Simulation summary

crystal & space group & system & method & remark & formation energy [eV] \\
\hline
ordered CdS0.4Se0.6 & C2, #5 & S(Se)^0 (site 2 of 2), 40-atom cell, from the pure elements & optB88-vdW & doubtful: it includes the strain energy of another functional's geometry & -0.5 \\
ordered Mg0.5Zn0.5Ga2O4 & R3m, #160 & v(O)^0 (next to 3 Ga and 1 Mg), 28-atom cell, from the pure elements & MACE-MPA-0 (machine-learned potential) & - & 5.0 \\
CaNi2SiAs & I4mm, #107 & v(Ni)^0, 25-atom cell, from the pure elements & HSE06 & doubtful: it includes the strain energy of another functional's geometry & 1.3 \\
BaCa2Au2 & Cmc21, #36 & Ca(Ba)^0, 30-atom cell, from the pure elements & MACE-MPA-0 (machine-learned potential) & - & 0.1 \\
BaAg2GeSSe3 & P1, #1 & Se(S)^0, 32-atom cell, from the pure elements & r2SCAN & - & 0.2 \\
Mg2Ga & P31m, #157 & Mg(Ga)^0 (site 2 of 2), 54-atom cell, Ga-rich & r2SCAN & doubtful: the cells may differ in a second way, such as a distortion that only some of them made, so their differences needn't come from the stated change & 0.9 \\
ordered Mg0.25Zn0.75WO4 & P2, #3 & Zn(W)^0 (site 1 of 3), 24-atom cell, from the pure elements & r2SCAN & doubtful & 11.1 \\
UMnO4 & Imma, #74 & v(U)^0, 24-atom cell, from the pure elements & PBEsol & - & 9.9 \\
CrGaAl2 & I4/mmm, #139 & Ga(Cr)^0, 32-atom cell, from the pure elements & LDA & doubtful: it includes the strain energy of another functional's geometry & 1.3 \\
Ga5AlN4As2 & Cm & neutral Ga vacancy (site 5 of 5), 36-atom cell, from the pure elements & MACE-MPA-0 (machine-learned potential) & - & 2.4 \\
Ca2Au2AsSb & P3m1 & neutral Sb vacancy, 24-atom cell, from the pure elements & PBEsol & - & 1.3 \\
BaPbCl4 & P4/mmm & neutral Cl vacancy, 24-atom cell, from the pure elements & BLYP & doubtful & 3.8 \\